Computed values

Within PBEsol (partly with r2SCAN force constants) + T-matrix and Boltzmann transport, substitutional chlorine on the carbon site in 4H-silicon carbide (4H, 1×10²⁰ cm⁻³ neutral defects on hexagonal carbon sites, each with 1 unpaired electron) (remark: the same calculation in r2SCAN missed its lab check; leaves out scattering by the defect's spin or reorientation; from a small supercell, whose images affect the defect strongly) is found to have a κL (⊥ c, 300 K) of 197 W m⁻¹ K⁻¹ and a c-axis lattice thermal conductivity κL at 300 K of 175 W m⁻¹ K⁻¹.